Computed values

crystal & space group & functional & volume [Å³/atom] \\
\hline
Te$_4$Sb$_3$AsSe$_2$ & No. 8 & r2SCAN+D3(BJ) & 29.8 \\